Simulation summary

1. rutile titania in P42/mnm, gallium dopant on a titanium site (Ga_Ti), charge +1, spin 1, about Cs symmetry, nucleus: O with 1 Ga at 2.02 Å and 2 Ti at 2.12 to 2.13 Å, with the most spin, mean of 2 alike: PBEsol on HSE06 geometries isotropic ¹⁷O hyperfine coupling a -11.1 MHz, axial ¹⁷O hyperfine coupling b (A∥ = a + 2b) -43.8 MHz, quadrupole coupling eQVzz/h of ¹⁷O -7.73 MHz, net spin on the atom (in its Voronoi cell) 0.600 electrons
2. the reaction NH* → H* + N* on Mo(321): harmonic transition-state theory on rev-vdW-DF2 (remark: this method missed its lab check on barriers) log10 of the forward rate constant in s⁻¹ (200 °C) 4.3, log10 of the forward rate constant in s⁻¹ (300 °C) 5.8, log10 of the forward rate constant in s⁻¹ (400 °C) 6.9, log10 of the backward rate constant in s⁻¹ (300 °C, per site at unit coverages) 2.6
3. substrate-free ZrO2 film with a thickness of 8 cation layers, cut parallel to the (110) plane of the polar Pca21 crystal, bare 2×1 slab, polar axis along c: r²SCAN+rVV10 (remark: not checked against measurements) surface stress along the cell's 10.17 Å edge (positive if tensile) -2.32 N/m, surface stress perpendicular to the cell's 10.17 Å edge (positive if tensile) 0.76 N/m, magnitude of the shear surface stress along the cell's 10.17 Å edge 0.02 N/m
4. loss of O⁻ from PO2F on gas-phase electron attachment to leave neutral POF: B2GP-PLYP-D3(BJ)//ωB97X-D3(BJ) (remark: not checked against measurements) thermochemical threshold energy at 0 K 3.26 eV
5. Ti_Ta substitutional defect in amorphous Ru37Ta37N26, averaged over sites: PBEsol on r²SCAN geometries (remark: not checked against measurements; a learned potential made the glass; only 2 sites gave a value) substitution energy (against bulk Ti and bulk Ta) -0.65 eV
6. SiH3(NMe2) adsorbed on hydroxylated monoclinic HfO2(-111), with 2.3 terminal OH and 2.3 bridging OH per nm², adsorbed without dissociation, 0.76/nm²: ωB97M-V//r²SCAN+rVV10 (remark: not checked against measurements) adsorption energy (negative if bound) -1.52 eV
7. underdense amorphous InGaZnO4 of density 5.53 g/cm³, O atom (neighbours Zn at 1.87 Å (which has 4 O), Zn at 1.89 Å (4 O), In at 2.12 Å (5 O); 2.62 Å from the defect) at interstitial H (charge 0; as H on metal; nearest metals Zn at 1.7 Å, In at 2.4 Å, Zn at 2.7 Å, Zn at 3.0 Å and Zn at 3.8 Å): HSE06 on r²SCAN geometries (remark: a learned potential made the glass; the structure isn't a minimum in HSE06; this form is never the stable one in HSE06) net s spin on the atom (in its PAW sphere) 0.004 electrons, net p spin on the atom (in its PAW sphere) 0.129 electrons
8. amorphous HfO2 film on amorphous SiO2, Si atom (bonded to 3 O at 1.66 to 1.70 Å and 1 Hf at 2.86 Å; 1.4 Å from the defect's centre; 0.9 Å into the amorphous SiO2 from the interface) at an O vacancy (charge 0; 0.3 Å into the amorphous HfO2 from the interface) in a stack: HSE06 (remark: one small model of the interface) intrinsic-atomic-orbital (IAO) charge of Si (ground state) 1.03 e
9. Li2AgSn in Fm-3m, r2SCAN structure: r²SCAN + Boltzmann transport with a constant mean free path (remark: this method missed its lab check; the lattice has imaginary phonons at 295 K in one or more functionals) apparent carrier density from the size of the mean Hall coefficient at 295 K 9.03 ×10²² cm⁻³, Hall mobility at 295 K per nm of mean free path 0.659 cm²/(V s)
10. a single Cu adatom on Cu(111) with Ag in a quarter of its top layer: transition-state theory on PBEsol with r²SCAN+rVV10's prefactor (remark: not checked against measurements; the added element's arrangement is assumed; the prefactor is assumed, and may be tenfold off) rate per path of exchange with a surface atom (25 °C) 1.7e-06 s⁻¹, rate per path of exchange with a surface atom (100 °C) 0.0081 s⁻¹, rate per path of exchange with a surface atom (250 °C) 130 s⁻¹, rate per path of exchange with a surface atom (400 °C) 27000 s⁻¹
11. InGaZnO4:Si (R3m) at a doping concentration of 7.7×10²⁰ cm⁻³ (6.25% of Zn replaced), host crystal with unmixed Ga and Zn layers at its undoped r2SCAN lattice constants, regularly spaced neutral dopants on sites with mirror symmetry only, without spin-orbit effects: LAK on r²SCAN geometries (remark: not checked against measurements) Fermi level above the conduction band edge (undoped host with as many electrons in jellium) 1.390 eV
12. silanol-terminated SiO2 (α-cristobalite, (101) face) with 4.9 single ≡Si–OH sites per nm², Si atom (in C3H9OSi; bonded to O and 2 C, and to O of the surface) of the adsorbed product of the step O-SiMe3* + H2O2 → O-SiMe2(OMe)* + H2O (earlier: SiMe3(NMe2) binds at O-H and loses NMe2 as HNMe2), coverage = 0.61/nm2: r²SCAN ΔSCF on r²SCAN+rVV10 geometries (remark: its lab check passed, but had no case like this; the product may have lower forms) core-level Si 2p3/2 binding energy (from the vacuum level of the adsorbate-free surface, calibrated to one measured line) 107.33 eV, core-level Si 2p3/2 binding-energy shift (relative to the substrate's own line) -1.31 eV, initial-state part of the Si 2p3/2 shift (relative to the substrate's own line) -1.19 eV, final-state (screening) part of the Si 2p3/2 shift (relative to the substrate's own line) -0.12 eV
13. amorphous In-Ga-Zn oxide (In:Ga:Zn = 5:1:3), O atom (bonded to 3 In; 2.97 Å from the defect) at an O vacancy holding two H (charge 0; as two H on metals; the missing O was bonded to 3 In and 1 Zn; nearest metals In at 1.9 Å, In at 2.5 Å, In at 2.5 Å, Zn at 2.6 Å and In at 3.6 Å): r2SCAN (remark: not checked against measurements; a learned potential made the glass; with the core hole its sign may differ) initial-state O 1s binding-energy shift (relative to its element's mean in the defect-free film) -0.53 eV, initial-state O 1s binding-energy shift (relative to the same atom without the defect) -0.17 eV
14. reaction RhCl(PF3)2(g) → Rh(s) + 2 PF3(g) + 1/2 Cl2(g): ωB97M-V with measured sublimation enthalpies (remark: this method missed its lab check) reaction enthalpy at 298 K 0.32 eV
15. wurtzite aluminum nitride in P63mc, nitrogen-on-aluminum antisite defect (N_Al), net charge 0 e: r2SCAN (remark: such values missed their lab check) initial-state N 1s binding-energy shift from the perfect crystal (one atom 0.0 Å from the defect's centre) 4.98 eV, initial-state N 1s binding-energy shift from the perfect crystal (one atom 1.5 Å from the defect's centre) 2.00 eV, initial-state N 1s binding-energy shift from the perfect crystal (mean over 2 atoms 1.6 Å from the defect's centre) 1.89 eV, initial-state N 1s binding-energy shift from the perfect crystal (one atom 2.9 Å from the defect's centre, the lower in value of 2 sorts there) -0.08 eV, initial-state N 1s binding-energy shift from the perfect crystal (mean over 2 atoms 2.9 Å from the defect's centre, the higher in value of 2 sorts there) 0.03 eV, initial-state N 1s binding-energy shift from the perfect crystal (one atom 3.1 Å from the defect's centre) -1.58 eV
16. Mo⁻ formation via the gas-phase ion-pair process Mo(N2) + e → Mo⁻ + N2⁺ + e: r²SCAN-D4//ωB97X-D3(BJ) (remark: not checked against measurements) thermochemical threshold energy at 0 K 15.25 eV
17. Ti-doped m-HfO2 (P21/c), 6.25 cat% Ti, +1% biaxial strain relative to the polar phase's (111) plane, lowest-energy orientation for this phase, one Hf30Ti2O64 SQS cell: HSE06 on r²SCAN+rVV10 geometries (remark: not checked against measurements; the monoclinic phase is strongly distorted) calculated band gap (counting any defect levels) 5.0 eV
18. titanium disilicide in Cmcm, silicon vacancy (V_Si), 4c Si position, closest atom Si at 2.51 Å: RPBE + defect scattering theory (remark: not checked against measurements) residual resistivity in the dilute limit (averaged over directions) 44.2 μΩ cm per at.%
19. [TiO(H3PO4)(H2O)4]²⁺(aq), distorted octahedral, singlet, ligand bound by 1 phosphoryl O, protonated at phosphoryl O ×3; ligand, in any protonation state: phosphate: B3LYP-D4/C-PCM with no outer waters highest harmonic wavenumber 3813 cm-1
20. ordered Hf0.5Zr0.5O2 in Pc, oxygen vacancy (V_O), at an O site coordinated by 2 Hf and 1 Zr (mean distance 2.11 Å), magnetic moment 0 μB in charge state +2 and 1 μB in charge state +1: HSE06 (remark: such barriers missed their lab check, and real ones can be far lower) Marcus capture barrier (electron capture at charge +2) 0.10 eV
21. disilicon dinitride oxide in Cmc21, nitrogen-vacancy pair (N_O–V_O), Cs geometry, charge q = +1: r2SCAN (remark: the structure may be metastable in r2SCAN) mean distance from N to 2 Si neighbours (for the defect's N) 1.609 Å, net spin moment 0 μB
22. clean (0001) facet of Ru, reaction AlCl3 → AlCl2* + Cl* at a full inhibitor layer of (dimethylamino)trimethylsilane (bound by SiMe3(NMe2) → SiC5H14N* + ½ H2; 1.9 per nm²), less one molecule per cell,, 1.57 nm² supercell, gas pressure 10 Pa: transition-state theory on r²SCAN+rVV10 (remark: not checked against measurements; an unconfirmed saddle; with estimated vibrations) log10 of the prefactor of the reaction from the adsorbed state in s⁻¹ (250 °C) 13.1, log10 of the rate constant of the reaction from the adsorbed state in s⁻¹ (250 °C) 12.0
23. titanium monosilicide in Pnma, freestanding 0.75 nm thick membrane with (001) surface orientation, made, atomic layers: 12, termination: Si/Ti on both faces, cut 1.13 Å above the next Si/Ti layer, temperature: 300 K, transport direction: [100]: r2SCAN (remark: not checked against measurements; very sensitive to the Fermi level) ballistic conductance per width 2.21 G₀/nm, ballistic conductance per cross-sectional area 0.228 ×10¹⁵ S/m², ratio to the bulk's ballistic conductance per area 0.956, ratio to the bulk's conductivity (at the same constant relaxation time) 0.460
24. tungsten in Im-3m, V substituting for W at the (112) coherent twin boundary: r2SCAN Bader charge of V (on the site nearest the fault plane) 0.87 e, distance from V to its nearest atom (on the site nearest the fault plane) 2.708 Å, Bader charge of V (far from the fault) 0.87 e, distance from V to its nearest atom (far from the fault) 2.728 Å, relaxation volume (far from the fault) -2.5 Å³
25. ligand substitution in water ([Ru(C2O4)(H2O)4]⁺ + C2O4²⁻ ⇄ [Ru(C2O4)2(H2O)2]⁻ + 2 H2O), ligand, in any protonation state: oxalate: PBE0-D3(BJ)/SMD//B3LYP-D4 with 12 explicit outer waters (remark: the same calculation in ωB97M-V/SMD missed its lab check; the method's mean absolute error on like measurements is 2.2 log units) log10 of the binding constant at 25 °C 6.6
26. Si-N bond breaking by acid hydrolysis (H3O⁺, aqueous) in the Si(NH2)3-N(CH3)2 cluster model of SiCN, extra explicit waters: 3, etchant: 1 M, mechanism: associative: LC-ωPBE-D3(BJ)/SMD//B3LYP-D4 (remark: this method missed its lab check; probably overstates the barrier, as another protonated group would leave first; ωB97M-V's Si-N barriers are far below those from measured etch rates) Gibbs energy barrier at 25 °C (largest rise from the reactants or any minimum reached first) 39.3 kJ/mol, log10 of the Eyring rate per bond in s⁻¹ (25 °C, 1 mol/L of etchant) 5.9
27. gaseous Sc(OH)2⁻, singlet, anion of: dihydroxoscandium: r²SCAN-D4//ωB97X-D3(BJ) electronic energy of the triplet relative to the singlet 0.26 eV
28. HfO2 (Pca2₁) doped with Ce at 6.25% of the cation sublattice, (111)-oriented film, ε = +1% (biaxial), one Hf30Ce2O64 special quasirandom structure, monodomain, x1 along the long cell axis, x3 along P referenced to fluorite: r2SCAN (remark: not checked against measurements) piezoelectric constant d33,f of a clamped film (along its normal) -2.21 pm/V
29. alpha-aluminum oxide, zirconium dopant on an aluminum site (Zr_Al), lowest-energy configuration for each charge state: HSE06 (remark: not checked against measurements) change in formation energy at a hydrostatic volume change of -1.5% (charge +1, Fermi level at the valence band top) 253 meV, change in formation energy at a hydrostatic volume change of +1.5% (charge +1, Fermi level at the valence band top) -246 meV, change in formation energy at -2% biaxial strain in the (001) plane (charge +1, Fermi level at the valence band top) 683 meV, change in formation energy at +2% biaxial strain in the (001) plane (charge +1, Fermi level at the valence band top) -425 meV, change in formation energy at -1% strain under uniaxial stress along [100] in the most favourable orientation (charge +1, Fermi level at the valence band top) 116 meV, change in formation energy at +1% strain under uniaxial stress along [100] in the most favourable orientation (charge +1, Fermi level at the valence band top) -78 meV
30. carbon in Fd-3m, nitrogen interstitial (N_i): HSE06 (remark: a lower state may be missing; this method missed its lab check on levels) zero phonon line (hole capture at charge -1) 3.95 eV, relaxation energy (hole capture at charge -1) 0.04 eV, emission peak if radiative (hole capture at charge -1) 3.91 eV, emission width at 300 K (hole capture at charge -1) 0.11 eV
31. 4H-silicon carbide, carbon-oxygen pair (C_Si–O_i), 4H host, C1-symmetric defect of net charge 0: RPBE at r²SCAN's lattice bond length O-C (at the defect) 1.419 Å, bond length C-C (the shortest at the defect) 1.558 Å
32. amorphous Ga2O3 (a-Ga2O3), Ga atom (bonded to 5 O; to 6 O without the defect; 2.78 Å from the defect) at interstitial H (charge +1; as a hydroxyl; nearest metals Ga at 2.5 Å, Ga at 2.7 Å, Ga at 2.8 Å, Ga at 2.8 Å and Ga at 2.8 Å): HSE06 on r²SCAN geometries (remark: such values missed their lab check; a learned potential made the glass) quadrupole coupling C_Q of ⁷¹Ga 18.7 MHz